Formula & Case & Functional & Remark & Lowest removal energy found among the sites, with any ligands supplied by the surface [eV] \\
\hline
Ge(110) with a full H monolayer, one per outermost Ge, plus 1.5 adsorbed O per nm² & removal of one surface atom as GeO(g), 1.36 nm² slab cell & r2SCAN+rVV10 & not checked against measurements; an upper bound & 3.73 \\
initially bare α-quartz SiO2(0001), closed by siloxane bridges, after adsorbing 7.0 HCl per nm² & removal of one surface atom as H2O(g), 1.44 nm² cell & RPBE//r2SCAN+rVV10 & not checked against measurements; a rebuilt layer, which a real surface needn't reach; an upper bound & 0.64 \\
initially bare Mo(100), after adsorbing 7.6 H per nm² & removal of one surface atom as Mo(g), 0.79 nm² cell & rev-vdW-DF2//r2SCAN+rVV10 & not checked against measurements; an upper bound; r2SCAN+rVV10's magnetism here may be an artefact & 7.09 \\
initially bare InP(110), after adsorbing 16.3 F per nm² & removal of one surface atom as PF3(g), 1.47 nm² cell & r2SCAN+rVV10 & not checked against measurements; a rebuilt layer, which a real surface needn't reach; an upper bound & 1.44 \\
F/c-TaN(100) (cubic phase) with 15.6 F atoms nm⁻² adsorbed on the originally clean surface & removal of one surface atom as TaF(g), 0.77 nm² slab cell & r2SCAN+rVV10 & not checked against measurements; a rebuilt layer, which a real surface needn't reach; an upper bound; r2SCAN+rVV10's magnetism here may be an artefact; the slab may be too thin; the starting surface has a lower form & 8.22 \\
initially adsorbate-free β-Si3N4(0001) surface in a rearranged configuration, carrying adsorbed H at 4.0/nm² & removal of one surface atom as NH3(g), 1.50 nm² slab cell & RPBE//r2SCAN+rVV10 & not checked against measurements; an upper bound & 5.60 \\
diamond(111), with one H on each top C atom, after replacing 13.7 H per nm² by Cl & removal of one surface atom as CCl2(g), 0.88 nm² cell & r2SCAN+rVV10 & not checked against measurements; an upper bound; its electronic state is in doubt; this coverage is unstable against its neighbours, or a lower structure was missed & 3.90 \\
initially unpassivated 4H-SiC(11-20) with 14.9 nm⁻² adsorbed Cl & removal of one surface atom as SiCl4(g), 1.07 nm² slab cell & RPBE//r2SCAN+rVV10 & not checked against measurements; a rebuilt layer, which a real surface needn't reach; an upper bound & -0.96 \\
Cl-covered GaAs(110) at a coverage of 13.3 Cl atoms/nm², starting from the clean surface & removal of one surface atom as AsCl3(g), 1.35 nm² slab cell & rev-vdW-DF2//r2SCAN+rVV10 & not checked against measurements; a rebuilt layer, which a real surface needn't reach; an upper bound & 2.70 \\
Br adsorbed on clean Pd(111), coverage 15.3 nm⁻² & removal of one surface atom as PdBr2(g), 0.79 nm² slab cell & r2SCAN+rVV10 & not checked against measurements; a rebuilt layer, which a real surface needn't reach; an upper bound; its electronic state is in doubt; r2SCAN+rVV10's magnetism here may be an artefact & 3.35 \\
initially bare Ir(100), after adsorbing 10.2 N per nm² & removal of one surface atom as Ir(g), 1.18 nm² cell & RPBE//r2SCAN+rVV10 & not checked against measurements; a rebuilt layer, which a real surface needn't reach; an upper bound & 7.25 \\
restructured clean m-ZrO2(001) after adsorption of 2.8 HBr molecules per nm² & removal of one surface atom as H2O(g), 1.07 nm² slab cell & RPBE//r2SCAN+rVV10 & not checked against measurements; a rebuilt layer, which a real surface needn't reach; an upper bound & 1.15 \\
initially clean α-Al2O3(1-102) surface with 6.6 O atoms per nm² each replaced by 2 Br & removal of one surface atom as AlBr3(g), 1.22 nm² slab cell & r2SCAN+rVV10 & not checked against measurements; a rebuilt layer, which a real surface needn't reach; an upper bound & 1.12 \\